Calculated properties

PBEsol+D3(BJ) gives β-trisilicon tetranitride (-3% uniaxial strain along [1-100], other dimensions held) a calculated band gap of 4.06 eV. Measurements on unstrained Si3N4 (amorphous) find a band gap of 5.0 eV (approximate value).
LAK predicts that Al1 Ge1 Na1 (P4/nmm) (remark: doubtful: it includes the strain energy of another functional's geometry) has a formation energy of -0.19 eV per atom.
r²SCAN gives C1 N1 Ta1 Zr1 (P4/mmm) a lowest optical phonon at the zone centre (negative if imaginary) of 172.6 cm⁻¹.
PBE+D3 predicts that Cu1 Mg1 Se2 (P-6m2) has a density of states within about 0.4 eV of the Fermi level of 0.453 states/eV per atom.